TM gives a Ge<sub>2</sub>Bi<sub>2</sub>Se<sub>5</sub>(010) slab in Cm, monoclinic (film 8.6 angstroms in thickness) an ionization energy of 4.64 eV. MACE-MPA-0 (machine-learned potential) predicts that a neutral N interstitial in Ca2MnPt4Ga3 in P-4m2 (30-atom cell, from the pure elements) has a formation energy of 0.57 eV. rVV10 predicts that a RuRh<sub>4</sub>(001) slab in I4/m, tetragonal (film 7.5 angstroms in thickness) has a work function of 5.37 eV. HSE06 predicts that Br<sub>I</sub> in SrCaPI in R3m, rhombohedral (with 25% bromine) has a lattice constant a of 4.403 Å, a lattice constant c of 22.71 Å, a mean distance from the doped site to its 6 nearest neighbours of 3.428 Å and a change in volume per atom of -1.738 %. PBEsol gives a KGdPdO<sub>3</sub>(100) slab in C2/m, monoclinic (film 6.3 angstroms in thickness) a mean distance to the nearest neighbour of 2.202 Å, a distance between the film's outermost nuclei of 4.073 Å and a shortest distance between two atoms of 1.960 Å. r²SCAN+D3(BJ)-ATM gives a Ba<sub>4</sub>SbTe<sub>2</sub>Cl(100) slab in I4/mmm, tetragonal (film 6.9 angstroms in thickness) a surface energy of 0.35 J/m². PET-OMat-S (machine-learned potential) gives Ti2CuAu3 in P4mm a volume of 16.3 Å³ per atom. r²SCAN gives V<sub>Al</sub><sup>0</sup> (next to 4 Sb) in Ga<sub>2</sub>Al<sub>4</sub>AsSb<sub>5</sub> in C2, monoclinic (simulation box of 36 atoms) a mean outward shift of the defect site's first shell of neighbours of -0.219 Å and a largest shift of a host atom of 0.293 Å. r²SCAN+rVV10 gives a 2D sheet of CaTlBr<sub>3</sub> in P2<sub>1</sub>/m, monoclinic (layer count 1) a cleavage energy of 0.26 J/m². HSE06 gives a neutral Bi vacancy in Mg2AlBiO6 in R3 (40-atom cell, from the pure elements) (remark: doubtful: it includes the strain energy of another functional's geometry) a formation energy of 9.42 eV. HSE06 predicts that a (11-20) film of CuO2Br (about 9 Å thick (on the ordered crystal's own axes)) has a magnetic moment of 0.31 μB per atom. HSE06 predicts that Ge<sub>Si</sub><sup>0</sup> in Sc<sub>3</sub>Ni<sub>4</sub>Ge<sub>2</sub>Si<sub>2</sub> in Immm, orthorhombic (simulation box of 33 atoms) has a density of states within about 0.4 eV of the Fermi level of 0.312 states/eV per atom.